First-principles data

crystal & space group & case & method & remark & isotropic ¹⁷O hyperfine constant A$_{iso}$ [MHz] & A$_{dip}$(¹⁷O) (A∥ = A$_{iso}$ + 2A_dip) [MHz] & ¹⁷O quadrupole coupling constant [MHz] & Voronoi spin population of the atom [electrons] \\
\hline
monoclinic HfO$_2$ & P2$_1$/c & S$_{O}$–Al$_{Hf}$ complex, charge 0, spin 1/2, on the O site with 3 Hf at a mean 2.08 Å, about C1 symmetry, nucleus: O with 1 Al at 2.09 Å, 2 Hf at 2.10 to 2.11 Å and 1 S at 2.28 Å, 2.28 Å from the atom with the most spin & DD-PBE0 on HSE06 geometries & this charge is never the stable one & -72.8 & -56.1 & -4.45 & 0.338 \\